Computed values

We ran rev-vdW-DF2 on CH3CH2CH2CH2(ads) on the mixed Si–Ti termination of C54-TiSi2(131) (unit cell edges a < b < c) and found that its shortest adsorbate-to-substrate C–Si bond distance is 1.95 Å, its shortest adsorbate-to-substrate C–Ti bond distance is 2.55 Å, its shortest adsorbate-to-substrate H–Ti bond distance is 2.04 Å and its max. C-C bond length (adsorbate) is 1.54 Å.